Calculated properties

Task: estimate the r²SCAN+D4 result for mercury hydroxyfluoride (P2₁2₁2₁, No. 19).
Answer: E_f -1.16 eV atom⁻¹

Q: What does DFT (PBEsol) give for Y₂RhHg (Fm3̄m, No. 225)?
A: The E_f is -0.64 eV atom⁻¹.